| crystal | case | method | r_min(Ta–Rh) measured from the solute [Å] | net Bader charge of the Ta solute [e] | Ta solute Voronoi volume [Å³] |
|---|---|---|---|---|---|
| Ta segregated at the Σ5 (310)[001] symmetric tilt grain boundary in fcc Rh | most stable site, solute coverage of 1 atom per 0.91 nm² | r²SCAN | 2.62 | 1.64 | 13.8 |